DFT results

[DFT-r2SCAN] Ti2WCuAl8 [Amm2]: unit-cell parameter a = 7.997 Å, length of lattice vector b = 3.854 Å, cell length c = 11.79 Å
[DFT (LDA)] Fe2Pd8Al (100) surface [C2/m], thickness t = 19.8 Å: work function φ = 4.6 eV